DFT results

r2SCAN run on Y4MgPdZn2 [R-3m] finished: formation energy = -0.44 eV/atom
r²SCAN shifted to the HSE06 gap run on ordered Ba1.5Ca0.5Si [Ibam] finished: calculated onset above band gap = 0.05 eV, onset of direct absorption at 10 per μm = 1.49 eV, direct absorption at 589 nm = 49 per μm, efficiency of an ideal solar cell 0.5 μm thick by direct absorption = 6.5 %
r2SCAN run on CsAsP2O8 [P-3] finished: mean Bader basin volume (Cs) = 37.0 Å³, mean Bader basin volume (As) = 5.5 Å³, mean Bader basin volume (P) = 2.9 Å³, mean Bader basin volume (O) = 15.0 Å³
r2SCAN run on BaAg2In6 [P4/mmm] finished: elastic constant (C11) = 64.0 GPa, elastic constant (C12) = 33.6 GPa, elastic constant (C13) = 41.1 GPa, elastic constant (C33) = 59.7 GPa, elastic constant (C44) = 24.2 GPa, elastic constant (C66) = 7.2 GPa